Computed values

single Pb atom on a pristine graphene monolayer without a substrate / RPBE on r2SCAN+rVV10 geometries (remark: not checked against measurements) / barrier to pass through the sheet from where it lands 12.48 eV
single W adatom on a free-standing pristine 1H-MoS2 monolayer / RPBE on r2SCAN+rVV10 geometries (remark: not checked against measurements; a trap on the path costs more to leave; assumes that the spin changes freely) / barrier to pass through the sheet from where it lands 1.59 eV